Computed values

r2SCAN run on Ir₂Si₃S₃ (R3̄) finished: E_form = -0.7 eV/atom
HSE06 run on Cu₃Ta₇O₁₉ (P6₃/m) finished: E_form = -2.5 eV/atom
r2SCAN run on La₄Y₂O₉ (C2/m) finished: E_form = -3.7 eV/atom
r2SCAN run on Ag3Zn2Al (P21/m) finished: E_form = 0.0 eV/atom
r2SCAN run on GaSi₂As (Pmn2₁) finished: E_form = -0.2 eV/atom
r2SCAN run on calcium selenide (CaSe) (P6₃/mmc) finished: E_form = -2.2 eV/atom; vs measured: CaSe (B1, Fm-3m): formation enthalpy -368.2 kJ/mol (298.15 K)
r2SCAN run on La₇Pt₂₀B₈ (I4/mmm) finished: E_form = -0.9 eV/atom
r²SCAN+rVV10 run on Ag₂CdSiO₄ (Pmn2₁) finished: E_form = -1.5 eV/atom
HSE06+D3 run on tungsten trioxide (WO₃) (Pnma) finished: E_form = -2.0 eV/atom; vs measured: WO3 (yellow, P21/c): formation enthalpy -840 kJ/mol, or -2.18 eV/atom (298 K)
HSE06+D3 run on Cs₂MgGeTe₂Se₂ (C2) finished: E_form = -1.0 eV/atom
HSE06 run on tin(IV) sulfate (Sn(SO₄)₂) (P3̄) finished: E_form = -1.4 eV/atom; vs measured: Sn(SO4)2 (phase not stated): formation enthalpy -389.4 kcal/mol (298 K)
r²SCAN+rVV10 run on Ga₃GeTe₂ (R3m) finished: E_form = -0.2 eV/atom